Computed values

1. Sr2HfRuO6 [I4/m, no. 87]: DFT-PBE (remark: doubtful: the cell and its end members may not have kept one structure) energy of mixing from SrRuO3 and SrHfO3 in the I4/mcm structure -4.109 meV/atom